With a relaxation time of 10 fs in r2SCAN with spin-orbit coupling, we obtain for tetragonal TlInSe2 in I4/mcm (temperature: 600, doping: 19) a doping-optimized n-type power factor at 600 K for a 10 fs scattering time of 12.1 μW/(cm K²) and a p-type power factor maximised over carrier concentration at 600 K for a 10 fs scattering time of 9.2 μW/(cm K²). Calculations on YAlH6 in R-3m, No. 166 (temperature: 600, doping: 21) with a relaxation time of 10 fs in r2SCAN with spin-orbit coupling yield a doping-optimized n-type power factor at 600 K for a 10 fs scattering time of 48.1 μW/(cm K²) and a p-type power factor maximised over carrier concentration at 600 K for a 10 fs scattering time of 97.5 μW/(cm K²). Calculations on KAuTe in Pmma, No. 51 (temperature: 600, doping: 20) with a relaxation time of 10 fs in r2SCAN with spin-orbit coupling yield a doping-optimized n-type power factor at 600 K for a 10 fs scattering time of 12.7 μW/(cm K²) and a p-type power factor maximised over carrier concentration at 600 K for a 10 fs scattering time of 36.8 μW/(cm K²). Calculations on beta-CdUO4 (temperature: 600, doping: 20) with a relaxation time of 10 fs in r2SCAN with spin-orbit coupling yield a doping-optimized n-type power factor at 600 K for a 10 fs scattering time of 10.6 μW/(cm K²) and a p-type power factor maximised over carrier concentration at 600 K for a 10 fs scattering time of 22.3 μW/(cm K²). With Boltzmann transport at a constant relaxation time (r2SCAN's bands fitted to HSE06's, with spin-orbit coupling), we obtain for Li2MgH4 in P4122 a doping-optimized n-type power factor at 600 K for a 10 fs scattering time of 29.0 μW/(cm K²), an n-type PF_max (best axis, 600 K, τ = 10 fs) of 29.2 μW/(cm K²), a p-type power factor maximised over carrier concentration at 600 K for a 10 fs scattering time of 44.6 μW/(cm K²), a doping-optimized p-type power factor along the most favorable axis at 600 K for a 10 fs scattering time of 50.7 μW/(cm K²), an electron transport effective mass at 600 K and a carrier density of 10²¹ cm⁻³ of 0.73 m_e and a Seebeck coefficient at 600 K and an electron concentration of 10²¹ cm⁻³ in the constant relaxation time approximation of -85 uV/K. With a relaxation time of 10 fs in r2SCAN with spin-orbit coupling, we obtain for Na2AgBi in Cmcm, No. 63 (temperature: 600, doping: 19) a doping-optimized n-type power factor at 600 K for a 10 fs scattering time of 30.9 μW/(cm K²) and a p-type power factor maximised over carrier concentration at 600 K for a 10 fs scattering time of 47.4 μW/(cm K²). With a relaxation time of 10 fs in r2SCAN with spin-orbit coupling, we obtain for LiNbCl6 in R-3 (temperature: 600, doping: 21) a doping-optimized n-type power factor at 600 K for a 10 fs scattering time of 17.9 μW/(cm K²) and a p-type power factor maximised over carrier concentration at 600 K for a 10 fs scattering time of 24.4 μW/(cm K²). With a relaxation time of 10 fs in r2SCAN with spin-orbit coupling, we obtain for CsK2As in Fm-3m (temperature: 600, doping: 21) a doping-optimized n-type power factor at 600 K for a 10 fs scattering time of 25.0 μW/(cm K²) and a p-type power factor maximised over carrier concentration at 600 K for a 10 fs scattering time of 59.4 μW/(cm K²).